First-principles data

[PET-MAD-S 1.6+D3(BJ) (machine-learned potential)] In₈As₃Sb₅ in Cm: formation enthalpy = -0.25 eV atom⁻¹
[r2SCAN] Cd₂Hg₂ZnSe₂S₃ in Cm: formation enthalpy = -0.57 eV atom⁻¹
[mBEEF] TaVAl6 in P4/mmm: formation enthalpy = -0.34 eV atom⁻¹
[TM] LaRhGeO in P4/nmm (remark: doubtful: it includes the strain energy of another functional's geometry): formation enthalpy = -1.96 eV atom⁻¹
[r2SCAN] SmCuSi in P6₃/mmc: formation enthalpy = -0.56 eV atom⁻¹
[r2SCAN] NiTaO₄ in I4₁md: formation enthalpy = -2.19 eV atom⁻¹
[PBEsol] Nb3W2Mo2 in R-3m: formation enthalpy = -0.09 eV atom⁻¹
[PBEsol] TaMn₃Ni₁₂ in P4/mmm: formation enthalpy = -0.16 eV atom⁻¹
[SCAN+rVV10] KC₂N₅H₄O₆ in P1 (remark: doubtful: it includes the strain energy of another functional's geometry): formation enthalpy = -0.55 eV atom⁻¹
[r2SCAN] Mg₅S₄Te in I4/m: formation enthalpy = -1.48 eV atom⁻¹
[PBEsol] GaAl₃BAs₅ in R3m: formation enthalpy = -0.20 eV atom⁻¹
[SevenNet-0 (machine-learned potential)] NbSn2S4Se2 in C2/m (remark: doubtful: it includes the strain energy of another functional's geometry): formation enthalpy = -0.53 eV atom⁻¹